Simulation summary

Calculations on V_Ge× (site 1 of 3) in cubic Fe₁₁Ge₅ in Pm-3m, No. 221 (32-atom simulation cell) with PBEsol+DMFT yield a largest paramagnetic-state d-shell local moment at long times of 2.460 μ_B and a maximum instantaneous local moment of a d shell of 2.688 μ_B.